{"compound": "BiSeBr", "space_group": "P2₁/m", "system": "with the lattice vectors of BiTeBr", "method": "GW (G0W0 from PBE)", "calculated VBM–CBM gap [eV]": 2.1, "observed": "unstrained BiSeBr (Pnma): optical gap = 1.54 eV (light polarised E perpendicular to c)"}